DFT results

silicon on the carbon site near the interface of SiO2 with the polar faces of 4H-SiC (model 3), SiO2 on silicon-face (0001) 4H-SiC, site in the SiC 0.7 Å away from interface 1, with 4 nearest-neighbour Si; HSE06 (remark: one site in one model; this method missed its lab check); isotropic Si-29 hyperfine coupling of the atom with the most spin (charge state +1) 9.2 MHz